Crystal	System	Theory	Distance between the central Y atom and a coordinating C atom [Å]	θ_min(C–Y–C) [°]	Largest C–Y–C bond angle [°]
gaseous Y(vinyl)3	name: trivinylyttrium	ωB97X-D3(BJ)	2.310	118	123